DFT results

HSE06 predicts that SnBe2GeP4 (1 0 1) (I-4, #82) (top layer half a plane of P, then Be, from the bulk band edges) has an ionization energy of 5.2 eV.
r2SCAN with HSE06 band edges gives a palladium-site vacancy in PdBaTeO6 (P312, #149) (remark: further charges may be stable) a transition level above valence band (-3/-4) of 2.85 eV and a transition level below conduction band (-3/-4) of 0.46 eV.
r2SCAN with HSE06 band edges gives a nitrogen-on-gallium antisite defect in Ga7ScN8 (Cm, #8) (4b site (0.34, 0.25, 0.17), under growth conditions most favorable to the defect) (remark: further charges may be stable) a formation energy with Fermi level in mid gap of 7.97 eV.
r2SCAN with HSE06 band edges gives Ge vacancy in CuAlGeS4 (I-4) (remark: further charges may be stable) a zero phonon line (hole capture at charge -1) of 2.01 eV, a relaxation energy (hole capture at charge -1) of 0.90 eV, a mean phonon energy (hole capture at charge -1) of 17 meV, a lower bound on the Huang Rhys factor (hole capture at charge -1) of 52.9, a classical barrier to nonradiative capture (hole capture at charge -1) of 0.34 eV and an emission peak if radiative (hole capture at charge -1) of 1.11 eV.
r2SCAN+rVV10 with HSE06 band edges predicts that K vacancy in K4BeP2 (R-3m) (site 6c at 0 0 0.21) (remark: further charges may be stable) has a unpaired electrons (charge 0) of 1 and a unpaired electrons (charge -1) of 0.00.
r2SCAN+rVV10 predicts that CdICl (P2_1/m, #11) has a calculated layer band gap of 3.39 eV, a calculated layer least direct gap of 3.44 eV and a calculated layer band gap with spin-orbit coupling of 3.28 eV.
r2SCAN gives AlLiCl4 (0 1 0) (P2_1/c, #14) (top layer Li, then Cl) a calculated gap at face of 5.99 eV.
r2SCAN predicts that Lu2Si2O7 (0 1 0) (P2_1/c, #14) (top layer O, then O and Lu) has an outer atoms move out from slab middle (O) of -0.01 Å.
r2SCAN gives TiAs (10-10) (P6_3/mmc, #194) (top layer As (out of Ti2As), then 2 Ti (out of Ti2As) and 2 As) a tensile surface stress averaged over directions of 1.0 N/m.
HSE06 predicts that a pair made of a zinc dopant on a gallium site and a germanium dopant on a gallium site in monoclinic Ga2O3 has a binding energy (positive if they attract) (Ge_Ga(+1) + Zn_Ga(+1) → Ge_Ga–Zn_Ga(+2)) of -0.14 eV, a binding energy (positive if they attract) (Ge_Ga(+1) + Zn_Ga(0) → Ge_Ga–Zn_Ga(+1)) of 0.24 eV and a binding energy (positive if they attract) (Ge_Ga(+1) + Zn_Ga(-1) → Ge_Ga–Zn_Ga(0)) of 0.51 eV.
r2SCAN with HSE06 band edges predicts that a fluorine dopant on a sulfur site in CdAg4Si2S7 (Cc, #9) (4a (0.39, 0.2, 0.62)) has a transition level above valence band (+1/-1) of 1.77 eV and a transition level below conduction band (+1/-1) of 0.61 eV.
r2SCAN gives Te on Si's site next to interstitial Cl in diamond cubic Si (Fd-3m) (remark: Te_Si–Cl_i(+3) is lower with its parts further apart; at or just beyond a band edge in HSE06) a transition level above valence band (+3/+1) of -0.27 eV.
r2SCAN gives IrFe7 (1 0 1) (P4/mmm, #123) (top layer 2 Fe, then 2 Fe and FeIr) a work function of 3.7 eV.
HSE06 predicts that a statistically disordered mixed crystal of IrAs0.75P2.25 (Im-3, #204) has a calculated least direct gap of 1.16 eV and a calculated gap bowing of 0.03 eV.
HSE06 predicts that NiSi64 (1 1 0) (P-43m, #215) (top layer NiSi16, then 16 Si, from the bulk band edges) has an ionization energy of 5.1 eV.
r2SCAN+rVV10 with HSE06 band edges predicts that Zn on Te's site in MgZnTe2 (I-42d) (in the growth that favours it most) has a formation energy with Fermi level at valence band top (charge +2) of 0.78 eV, a formation energy with Fermi level at valence band top (charge +1) of 1.75 eV, a formation energy with Fermi level at valence band top (charge 0) of 2.90 eV, a formation energy with Fermi level at valence band top (charge -1) of 4.90 eV, a formation energy with Fermi level at valence band top (charge -2) of 7.41 eV and a formation energy with Fermi level at valence band top (charge -3) of 10.71 eV.
r2SCAN with HSE06 band edges gives a sodium dopant on a calcium site in Ca4P6O19 (P-1, #2) (crystallographic site 2i, (x, y, z) = (0.19, 0.01, 0.63)) (remark: further charges may be stable) a zero phonon line (electron capture at charge 0) of 5.45 eV, a relaxation energy (electron capture at charge 0) of 1.96 eV, a mean phonon energy (electron capture at charge 0) of 80 meV, a lower bound on the Huang Rhys factor (electron capture at charge 0) of 24.4, a classical barrier to nonradiative capture (electron capture at charge 0) of 1.57 eV and an emission peak if radiative (electron capture at charge 0) of 3.50 eV.
r2SCAN gives Sn3Sr4O10 (1 0 2) (I4/mmm, #139) (top layer SnO2, then SrO, SrO, SnO2 and SrO) a work function of 4.4 eV.
r2SCAN predicts that Na on Zn's site next to Na on Zn's site in wurtzite ZnO (P63mc) has a lowest energy found relative to the nearest pair (charge -2, 4.56 Å apart) of -0.26 eV.
r2SCAN gives a dilute Al solute in Y2BiO2 (I4/mmm) (remark: it replaces Y; with a chemical potential of -2.72 eV for the replaced atom) a heat of solution from its element of -0.04 eV.
r2SCAN gives Cu4Gd4Rb2S9 (0 0 1) (C2/m, #12) (top layer Cu, then S) an outer atoms move out from slab middle (Cu) of -0.60 Å.
PBE0 predicts that a pair made of a silicon-on-hafnium antisite defect and a silicon-on-hafnium antisite defect in zircon-type HfSiO4 (remark: some electrons of Si_Hf–Si_Hf(-4) may be the host's own; Si_Hf–Si_Hf(-4) may not be converged) has a transition level above valence band (-2/-4) of 7.15 eV.
r2SCAN gives a statistically disordered mixed crystal of Ru0.75Mn0.25Si (P2_13, #198) a volume of 13 Å³/atom.
r2SCAN with HSE06 band edges gives a lithium-on-potassium antisite defect in AlLiK2H6 (R-3m, #166) (equilibrated with the material's decomposition phases, lattice site 6c (0, 0, 0.29)) a formation energy with Fermi level in mid gap of 1.17 eV.